With HSE06 on r2SCAN geometries, we obtain for a Zn atom (neighbours O at 1.95, 1.98, 2.01 and 2.34 Å; nearest metal Zn at 2.79 Å; 2.11 Å from the defect) at an O vacancy (charge +1; the missing O was bonded to 1 In and 3 Zn; nearest metals In at 1.9 Å, Zn at 2.0 Å, Zn at 2.1 Å, Zn at 2.3 Å and Zn at 3.4 Å) in amorphous InZnO_x (In/Zn = 1/3) (remark: not checked against measurements; a learned potential made the glass; it may ionize in a larger cell; the isotropic part lacks core polarization; this form is never the stable one in HSE06) an A_iso(⁶⁷Zn) of 41.7 MHz, a smallest-magnitude ⁶⁷Zn A-tensor principal component of 39.4 MHz, an intermediate-magnitude principal value of the ⁶⁷Zn hyperfine tensor of 39.9 MHz and a principal ⁶⁷Zn hyperfine coupling constant of largest magnitude of 45.7 MHz.
Calculations on a Zn atom (neighbours O at 1.85, 1.90 and 2.00 Å; H at 1.81 Å; nearest metal Zn at 2.83 Å; 1.81 Å from the defect) at interstitial H (charge 0; as H on metal; nearest metals Zn at 1.8 Å, Zn at 1.8 Å, Zn at 2.1 Å, Zn at 2.4 Å and Ga at 3.0 Å) in amorphous In-Ga-Zn oxide (In:Ga:Zn = 1:3:6) with r²SCAN (remark: a learned potential made the glass; the structure isn't a minimum in HSE06; the isotropic part lacks core polarization; this form is never the stable one in HSE06) yield an A_iso(⁶⁷Zn) of -26.3 MHz, a smallest-magnitude ⁶⁷Zn A-tensor principal component of -15.2 MHz, an intermediate-magnitude principal value of the ⁶⁷Zn hyperfine tensor of -25.9 MHz and a principal ⁶⁷Zn hyperfine coupling constant of largest magnitude of -37.9 MHz.
With HSE06 on r2SCAN geometries, we obtain for a Zn atom (neighbours O at 1.87, 1.93 and 2.12 Å; nearest metal In at 2.90 Å; 2.32 Å from the defect) at an O vacancy holding one H (charge 0; as H on metal; the missing O was bonded to 2 In and 2 Zn; nearest metals In at 2.0 Å, Zn at 2.1 Å, In at 2.2 Å, Zn at 2.3 Å and Zn at 3.0 Å) in amorphous InZnO_x (In/Zn = 1/1) (remark: not checked against measurements; a learned potential made the glass; it may ionize in a larger cell; the isotropic part lacks core polarization; this form is never the stable one in HSE06) an A_iso(⁶⁷Zn) of 117 MHz, a smallest-magnitude ⁶⁷Zn A-tensor principal component of 107 MHz, an intermediate-magnitude principal value of the ⁶⁷Zn hyperfine tensor of 112 MHz and a principal ⁶⁷Zn hyperfine coupling constant of largest magnitude of 133 MHz.
With r²SCAN, we obtain for a Zn atom (neighbours O at 1.92, 1.97 and 2.07 Å; nearest metal Zn at 2.70 Å; 1.84 Å from the defect) at an O vacancy (charge +1; the missing O was bonded to 1 In and 2 Zn; nearest metals Zn at 1.8 Å, In at 2.1 Å, Zn at 2.5 Å, In at 3.5 Å and In at 3.5 Å) in amorphous InZnO_x (In/Zn = 2/1) (remark: not checked against measurements; a learned potential made the glass; the isotropic part lacks core polarization; this form is never the stable one in HSE06) an A_iso(⁶⁷Zn) of 174 MHz, a smallest-magnitude ⁶⁷Zn A-tensor principal component of 162 MHz, an intermediate-magnitude principal value of the ⁶⁷Zn hyperfine tensor of 167 MHz and a principal ⁶⁷Zn hyperfine coupling constant of largest magnitude of 194 MHz.
With HSE06 on r2SCAN geometries, we obtain for a Zn atom (neighbours O at 1.93, 1.99 and 2.02 Å; nearest metal In at 2.80 Å; 1.91 Å from the defect) at an O vacancy (charge +1; the missing O was bonded to 4 Zn; nearest metals Zn at 1.9 Å, Zn at 1.9 Å, Zn at 2.0 Å, Zn at 2.4 Å and Zn at 3.4 Å) in amorphous InZnO_x (In/Zn = 1/2) (remark: not checked against measurements; a learned potential made the glass; it may ionize in a larger cell; the isotropic part lacks core polarization; this form is never the stable one in HSE06) an A_iso(⁶⁷Zn) of 114 MHz, a smallest-magnitude ⁶⁷Zn A-tensor principal component of 108 MHz, an intermediate-magnitude principal value of the ⁶⁷Zn hyperfine tensor of 111 MHz and a principal ⁶⁷Zn hyperfine coupling constant of largest magnitude of 124 MHz.
With HSE06 on r2SCAN geometries, we obtain for a Zn atom (neighbours O at 1.90, 1.91 and 2.01 Å; nearest metal Ga at 2.84 Å; 1.97 Å from the defect) at an O vacancy (charge +1; the missing O was bonded to 1 Ga and 2 Zn; nearest metals Ga at 1.8 Å, Zn at 2.0 Å, Zn at 2.4 Å, Zn at 3.5 Å and Zn at 3.7 Å) in a-InGaZnO (In:Ga:Zn = 1:1:2) (remark: not checked against measurements; a learned potential made the glass; the isotropic part lacks core polarization; this form is never the stable one in HSE06) an A_iso(⁶⁷Zn) of 78.6 MHz, a smallest-magnitude ⁶⁷Zn A-tensor principal component of 69.1 MHz, an intermediate-magnitude principal value of the ⁶⁷Zn hyperfine tensor of 75.1 MHz and a principal ⁶⁷Zn hyperfine coupling constant of largest magnitude of 91.7 MHz.
With r²SCAN, we obtain for a Zn atom (neighbours O at 1.96, 2.02, 2.08 and 2.10 Å; H at 1.97 Å; nearest metal Ga at 3.26 Å; 1.97 Å from the defect) at interstitial H (charge 0; as H on metal; nearest metals Zn at 1.8 Å, Zn at 2.0 Å, In at 2.3 Å, Ga at 2.7 Å and Ga at 3.1 Å) in a-InGaZnO₄ cooled at a rate of 270 × 10¹² K/s (remark: a learned potential made the glass; the isotropic part lacks core polarization; this form is never the stable one in HSE06) an A_iso(⁶⁷Zn) of -11.9 MHz, a smallest-magnitude ⁶⁷Zn A-tensor principal component of -4.6 MHz, an intermediate-magnitude principal value of the ⁶⁷Zn hyperfine tensor of -13.5 MHz and a principal ⁶⁷Zn hyperfine coupling constant of largest magnitude of -17.6 MHz.
Calculations on a Zn atom (neighbours O at 1.92, 1.97 and 1.98 Å; nearest metal Zn at 2.87 Å; 1.93 Å from the defect) at an O vacancy (charge +1; the missing O was bonded to 1 In and 2 Zn; nearest metals Zn at 1.9 Å, Zn at 1.9 Å, In at 2.3 Å, Zn at 2.8 Å and Zn at 3.1 Å) in a-InGaZnO (In:Ga:Zn = 5:1:6) with r²SCAN (remark: not checked against measurements; a learned potential made the glass; it may ionize in a larger cell; the isotropic part lacks core polarization; this form is never the stable one in HSE06) yield an A_iso(⁶⁷Zn) of 163 MHz, a smallest-magnitude ⁶⁷Zn A-tensor principal component of 155 MHz, an intermediate-magnitude principal value of the ⁶⁷Zn hyperfine tensor of 157 MHz and a principal ⁶⁷Zn hyperfine coupling constant of largest magnitude of 178 MHz.
Calculations on a Zn atom (neighbours O at 1.81, 1.86 and 2.03 Å; nearest metal Zn at 2.76 Å; 4.17 Å from the defect) at an O vacancy (charge +1; the missing O was bonded to 4 Zn; nearest metals Zn at 1.8 Å, Zn at 1.9 Å, Zn at 2.0 Å, Zn at 2.4 Å and Zn at 3.1 Å) in amorphous GaZnO_x (Ga/Zn = 1/5) with HSE06 on r2SCAN geometries (remark: not checked against measurements; a learned potential made the glass; the isotropic part lacks core polarization; this form is never the stable one in HSE06) yield an A_iso(⁶⁷Zn) of 19.8 MHz, a smallest-magnitude ⁶⁷Zn A-tensor principal component of 19.4 MHz, an intermediate-magnitude principal value of the ⁶⁷Zn hyperfine tensor of 19.5 MHz and a principal ⁶⁷Zn hyperfine coupling constant of largest magnitude of 20.6 MHz.
With LAK on r2SCAN geometries, we obtain for a Zn atom (neighbours O at 1.90, 1.90, 1.98 and 2.22 Å; nearest metal Ga at 2.84 Å; 4.76 Å from the defect) at an O vacancy (charge +1; the missing O was bonded to 1 Ga and 2 Zn; nearest metals Ga at 1.7 Å, Zn at 2.0 Å, Zn at 2.3 Å, Ga at 3.2 Å and Ga at 3.5 Å) in amorphous GaZnO_x (Ga/Zn = 1/2) (remark: not checked against measurements; a learned potential made the glass; the isotropic part lacks core polarization; this form is never the stable one in HSE06) an A_iso(⁶⁷Zn) of 18.0 MHz, a smallest-magnitude ⁶⁷Zn A-tensor principal component of 16.4 MHz, an intermediate-magnitude principal value of the ⁶⁷Zn hyperfine tensor of 17.6 MHz and a principal ⁶⁷Zn hyperfine coupling constant of largest magnitude of 19.9 MHz.
Calculations on a Zn atom (neighbours O at 1.98, 2.00, 2.05 and 2.16 Å; H at 1.76 Å; nearest metal Ga at 3.05 Å; 1.76 Å from the defect) at interstitial H (charge 0; as H on metal; nearest metals Zn at 1.8 Å, Ga at 2.6 Å, Ga at 2.7 Å, Ga at 2.8 Å and Ga at 2.9 Å) in amorphous GaZnO_x (Ga/Zn = 1/1) with LAK on r2SCAN geometries (remark: a learned potential made the glass; the isotropic part lacks core polarization; this form is never the stable one in HSE06) yield an A_iso(⁶⁷Zn) of -12.6 MHz, a smallest-magnitude ⁶⁷Zn A-tensor principal component of 7.0 MHz, an intermediate-magnitude principal value of the ⁶⁷Zn hyperfine tensor of -14.7 MHz and a principal ⁶⁷Zn hyperfine coupling constant of largest magnitude of -30.0 MHz.
With HSE06 on r2SCAN geometries, we obtain for a Zn atom (neighbours O at 1.93, 1.99, 1.99, 2.12 and 2.45 Å; nearest metal Zn at 2.86 Å; 5.49 Å from the defect) at an O vacancy holding one H (charge 0; as H on metal; the missing O was bonded to 1 In and 3 Ga; nearest metals Ga at 1.7 Å, In at 2.2 Å, Ga at 2.3 Å, Ga at 2.4 Å and Ga at 3.0 Å) in a-InGaZnO (In:Ga:Zn = 1:3:2) (remark: not checked against measurements; a learned potential made the glass; the isotropic part lacks core polarization; this form is never the stable one in HSE06) an A_iso(⁶⁷Zn) of 6.3 MHz, a smallest-magnitude ⁶⁷Zn A-tensor principal component of 5.9 MHz, an intermediate-magnitude principal value of the ⁶⁷Zn hyperfine tensor of 6.0 MHz and a principal ⁶⁷Zn hyperfine coupling constant of largest magnitude of 7.2 MHz.
Calculations on a Zn atom (neighbours O at 1.96, 1.96, 2.02 and 2.11 Å; nearest metal Ga at 2.88 Å; 4.61 Å from the defect) at an O vacancy (charge +1; the missing O was bonded to 2 Ga and 1 Zn; nearest metals Ga at 1.5 Å, Zn at 2.3 Å, Ga at 2.4 Å, Ga at 3.0 Å and Zn at 3.5 Å) in amorphous GaZnO_x (Ga/Zn = 5/1) with HSE06 on r2SCAN geometries (remark: not checked against measurements; a learned potential made the glass; the isotropic part lacks core polarization; this form is never the stable one in HSE06) yield an A_iso(⁶⁷Zn) of 6.7 MHz, a smallest-magnitude ⁶⁷Zn A-tensor principal component of 5.9 MHz, an intermediate-magnitude principal value of the ⁶⁷Zn hyperfine tensor of 6.4 MHz and a principal ⁶⁷Zn hyperfine coupling constant of largest magnitude of 7.8 MHz.
Calculations on a Zn atom (neighbours O at 1.95, 2.02, 2.06 and 2.08 Å; H at 1.74 Å; nearest metal Ga at 2.79 Å; 1.74 Å from the defect) at interstitial H (charge 0; as H on metal; nearest metals Zn at 1.7 Å, Zn at 1.8 Å, Zn at 2.1 Å, Ga at 3.3 Å and Ga at 3.5 Å) in amorphous GaZnO_x (Ga/Zn = 2/1) with HSE06 on r2SCAN geometries (remark: a learned potential made the glass; the isotropic part lacks core polarization; this form is never the stable one in HSE06) yield an A_iso(⁶⁷Zn) of -77.9 MHz, a smallest-magnitude ⁶⁷Zn A-tensor principal component of -65.7 MHz, an intermediate-magnitude principal value of the ⁶⁷Zn hyperfine tensor of -73.5 MHz and a principal ⁶⁷Zn hyperfine coupling constant of largest magnitude of -94.4 MHz.
With r²SCAN, we obtain for a Zn atom (neighbours O at 1.90 and 1.93 Å; nearest metal Zn at 2.69 Å; 2.02 Å from the defect) at an O vacancy (charge +1; the missing O was bonded to 1 In and 4 Zn; nearest metals Zn at 2.0 Å, Zn at 2.0 Å, Zn at 2.0 Å, In at 2.5 Å and Zn at 2.7 Å) in amorphous InZnO_x (In/Zn = 1/5) (remark: not checked against measurements; a learned potential made the glass; it may ionize in a larger cell; the isotropic part lacks core polarization; this form is never the stable one in HSE06) an A_iso(⁶⁷Zn) of 129 MHz, a smallest-magnitude ⁶⁷Zn A-tensor principal component of 121 MHz, an intermediate-magnitude principal value of the ⁶⁷Zn hyperfine tensor of 126 MHz and a principal ⁶⁷Zn hyperfine coupling constant of largest magnitude of 138 MHz.
With LAK on r2SCAN geometries, we obtain for a Zn atom (neighbours O at 1.87, 2.01 and 2.17 Å; H at 1.63 Å; nearest metal Ga at 2.62 Å; 1.37 Å from the defect) at an O vacancy holding one H (charge 0; as H on metal; the missing O was bonded to 2 Ga and 2 Zn; nearest metals Zn at 1.4 Å, Ga at 1.9 Å, Ga at 2.3 Å, Zn at 2.6 Å and Zn at 3.0 Å) in a-InGaZnO (In:Ga:Zn = 1:1:4) (remark: not checked against measurements; a learned potential made the glass; the isotropic part lacks core polarization; this form is never the stable one in HSE06) an A_iso(⁶⁷Zn) of -16.4 MHz, a smallest-magnitude ⁶⁷Zn A-tensor principal component of -12.8 MHz, an intermediate-magnitude principal value of the ⁶⁷Zn hyperfine tensor of -15.4 MHz and a principal ⁶⁷Zn hyperfine coupling constant of largest magnitude of -21.1 MHz.
Calculations on a Zn atom (neighbours O at 1.86, 1.86 and 1.98 Å; nearest metal Zn at 3.01 Å; 2.18 Å from the defect) at an O vacancy (charge +1; the missing O was bonded to 2 In, 1 Ga and 1 Zn; nearest metals In at 1.9 Å, Zn at 2.2 Å, Ga at 2.3 Å, In at 2.8 Å and Zn at 3.7 Å) in a-InGaZnO (In:Ga:Zn = 2:1:3) with HSE06 on r2SCAN geometries (remark: not checked against measurements; a learned potential made the glass; the isotropic part lacks core polarization; this form is never the stable one in HSE06) yield an A_iso(⁶⁷Zn) of 7.4 MHz, a smallest-magnitude ⁶⁷Zn A-tensor principal component of 2.3 MHz, an intermediate-magnitude principal value of the ⁶⁷Zn hyperfine tensor of 4.7 MHz and a principal ⁶⁷Zn hyperfine coupling constant of largest magnitude of 15.2 MHz.
With r²SCAN, we obtain for a Zn atom (neighbours O at 1.95, 1.95, 2.13 and 2.28 Å; nearest metal Zn at 2.93 Å; 2.0 Å from the defect) at an O vacancy (charge +1; the missing O was bonded to 1 In, 1 Ga and 1 Zn; nearest metals In at 1.9 Å, Zn at 2.0 Å, Ga at 2.7 Å, Zn at 3.4 Å and Ga at 3.5 Å) in a-InGaZnO (In:Ga:Zn = 1:2:1) (remark: not checked against measurements; a learned potential made the glass; it may ionize in a larger cell; the isotropic part lacks core polarization; this form is never the stable one in HSE06) an A_iso(⁶⁷Zn) of 147 MHz, a smallest-magnitude ⁶⁷Zn A-tensor principal component of 142 MHz, an intermediate-magnitude principal value of the ⁶⁷Zn hyperfine tensor of 142 MHz and a principal ⁶⁷Zn hyperfine coupling constant of largest magnitude of 155 MHz.
With r²SCAN, we obtain for a Zn atom (neighbours O at 1.93, 1.95, 2.01 and 2.17 Å; nearest metal In at 2.97 Å; 2.18 Å from the defect) at an O vacancy (charge +1; the missing O was bonded to 3 In and 1 Zn; nearest metals In at 2.1 Å, Zn at 2.2 Å, In at 2.3 Å, In at 2.5 Å and Ga at 3.3 Å) in amorphous In-Ga-Zn oxide (In:Ga:Zn = 2:1:1) (remark: not checked against measurements; a learned potential made the glass; it may ionize in a larger cell; the isotropic part lacks core polarization; this form is never the stable one in HSE06) an A_iso(⁶⁷Zn) of 36.5 MHz, a smallest-magnitude ⁶⁷Zn A-tensor principal component of 35.0 MHz, an intermediate-magnitude principal value of the ⁶⁷Zn hyperfine tensor of 35.3 MHz and a principal ⁶⁷Zn hyperfine coupling constant of largest magnitude of 39.1 MHz.